Ni2Cu4Sn7Sb [Pm] | PBEsol (remark: doubtful: the cell and its end members may not have kept one structure) | mixing enthalpy with respect to R-3m NiCu2Sn4 and R-3m NiCu2Sb4 6.786 meV per atom
Ni2Cu4SnSb7 [Pm] | PBEsol (remark: doubtful: the cell and its end members may not have kept one structure) | mixing enthalpy with respect to R-3m NiCu2Sn4 and R-3m NiCu2Sb4 45.26 meV per atom